{"compound": "bare Ir(111) surface", "system": "Cl atom (in Cl2MoO; bonded to Mo, and to Ir of the surface) of the adsorbed product of the step MoO2Cl2 → MoOCl2* + O*, coverage 0.98 × 10¹⁴ cm⁻²", "method": "r²SCAN ΔSCF on r²SCAN+rVV10 geometries", "remark": "its lab check passed, but had no case like this; the product may have lower forms", "core-level Cl 2p3/2 binding energy (from the Fermi level, calibrated to one measured line) [eV]": 198.64}